With B3LYP-D4/C-PCM with no outer waters, we obtain for [Cd(C6H5O7)(H2O)5]⁻ dissolved in water (capped trigonal prismatic, singlet, ligand bound by 1 alcohol OH and 1 carboxyl O, protonated at coordinated alcohol O; ligand, in any protonation state: citrate) a largest harmonic vibrational wave number ν̃ of 3834 1/cm. Calculations on aqueous [Zn(C2O4)(H2O)4] (octahedral, singlet, ligand bound by 2 carboxyl O; ligand, in any protonation state: oxalate) with B3LYP-D4/C-PCM with no outer waters yield a largest harmonic vibrational wave number ν̃ of 3828 1/cm. Calculations on [VO(H2O)5]2+ in water (octahedral, doublet) with B3LYP-D4/C-PCM with no outer waters yield a largest harmonic vibrational wave number ν̃ of 3833 1/cm. Calculations on aqueous [Pb(OH)(H2O)4]⁺ (roughly square pyramidal, singlet) with B3LYP-D4/C-PCM with no outer waters yield a largest harmonic vibrational wave number ν̃ of 3841 1/cm. With B3LYP-D4/C-PCM with no outer waters, we obtain for aqueous-phase [Ca(HPO4)(H2O)7] (dodecahedral, singlet, ligand bound by 1 phosphoryl O, protonated at phosphoryl O; ligand, in any protonation state: phosphate) a largest harmonic vibrational wave number ν̃ of 3852 1/cm. Calculations on aqueous-phase [SnF(OH)3(H2O)2] (octahedral, singlet) with B3LYP-D4/C-PCM with no outer waters yield a largest harmonic vibrational wave number ν̃ of 3805 1/cm. Calculations on [Hf(NH2O)(OH)(H2O)5]2+ in water (distorted dodecahedral, singlet, ligand bound by 1 O on N and 1 amine N; ligand, in any protonation state: hydroxylamine) with B3LYP-D4/C-PCM with no outer waters yield a largest harmonic vibrational wave number ν̃ of 3828 1/cm. Calculations on [Ga(C2H8N2)(OH)(H2O)3]2+ in water (octahedral, singlet, ligand bound by 2 amine N; ligand, in any protonation state: ethylenediamine) with B3LYP-D4/C-PCM with no outer waters yield a largest harmonic vibrational wave number ν̃ of 3816 1/cm. Calculations on aqueous-phase [La(C6H5O7)(H2O)6] (tricapped trigonal prismatic, singlet, ligand bound by 3 carboxyl O, protonated at alcohol O; ligand, in any protonation state: citrate) with B3LYP-D4/C-PCM with no outer waters yield a largest harmonic vibrational wave number ν̃ of 3842 1/cm. Calculations on the [Sc(NH3)(H2O)7]³⁺ complex in water (square antiprismatic, singlet) with B3LYP-D4/C-PCM with no outer waters yield a largest harmonic vibrational wave number ν̃ of 3829 1/cm. Calculations on aqueous [Ru(C4H3O4)(OH)(H2O)4]⁺ (octahedral, doublet, ligand bound by 1 carboxyl O, protonated at carboxyl O; ligand, in any protonation state: maleate) with B3LYP-D4/C-PCM with no outer waters yield a largest harmonic vibrational wave number ν̃ of 3790 1/cm. With B3LYP-D4/C-PCM with no outer waters, we obtain for aqueous-phase C4H13N3 (singlet; ligand, in any protonation state: diethylenetriamine) a largest harmonic vibrational wave number ν̃ of 3567 1/cm. Calculations on [Ce(C5H7O2)(H2O)7]2+ in water (tricapped trigonal prismatic, doublet, ligand bound by 2 carbonyl O; ligand, in any protonation state: acetylacetonate) with B3LYP-D4/C-PCM with no outer waters yield a largest harmonic vibrational wave number ν̃ of 3842 1/cm. With B3LYP-D4/C-PCM with no outer waters, we obtain for aqueous-phase C5H11NO2S (singlet, protonated at amine N; ligand, in any protonation state: L-methioninate) a largest harmonic vibrational wave number ν̃ of 3508 1/cm. With B3LYP-D4/C-PCM with no outer waters, we obtain for [RuF5(H2O)]⁻ dissolved in water (octahedral, triplet) a largest harmonic vibrational wave number ν̃ of 3777 1/cm. With B3LYP-D4/C-PCM with no outer waters, we obtain for aqueous-phase [GeF3(OH)(H2O)2] (octahedral, singlet) a largest harmonic vibrational wave number ν̃ of 3802 1/cm.